First-principles data

At the SCAN level, Ni2ZrSnO6 (R3) (spins ferromagnetic) shows a maximum spin magnetic moment on a single atom of 1.680 μ_B. According to rVV10, orthorhombic C1 Cl1 N1 (Pmmn, no. 59) has an E_f of 0.2 eV per atom. According to LAK, trigonal Pt2 S2 Se4 Ti1 (P-3m1, no. 164) (+2% biaxial strain in the (0001) plane, other dimensions held) has a mean density of states in a window of roughly ±0.2 eV centred on E_F of 0.275 states/eV per atom. At the PET-OMat-S (machine-learned potential) level, orthorhombic Mn3 N2 Sc8 Sn1 (Amm2, no. 38) shows a minimum optical phonon frequency ω_min at the Γ point (imaginary modes negative) of -91.05 1/cm. At the SevenNet-l3i5 (machine-learned potential) level, NaLiGeTeO6 (R3) (remark: without LO-TO splitting) shows an ω_max(Γ) of 670 1/cm. According to SevenNet-0 (machine-learned potential), monoclinic O12 Pb2 Y5 (C2/m, no. 12) has a K_0 of 122 GPa. At the r2SCAN level, Ti2Ru2CoCuAl2 (P-4m2) shows a V/N of 13 Å^3/atom. According to mTASK, rhombohedral C1 O1 Se1 (R3m, no. 160) has a calculated E_g (direct) of 5.743 eV. At the HISS level, Ta3VIr2 (Fmm2) shows a calculated bandgap of 0.0 eV. At the AM05 level, rhombohedral Mo5 Ta2 (R-3m, no. 166) shows a mean density of states in a window of roughly ±0.2 eV centred on E_F of 0.459 states/eV per atom. At the MACE-MPA-0 (machine-learned potential) level, tetragonal Co6 Pt1 Rh1 (P4/mmm, no. 123) (-3% biaxial strain in the (100) plane) shows a V/N of 12 Å^3/atom. According to mBJ, orthorhombic Ga1 O8 Pb4 Ta1 (Cmmm, no. 65) (on the lattice of Ba4GaTaO8) has a hole effective mass (harmonic mean over directions) of 0.639 m_0.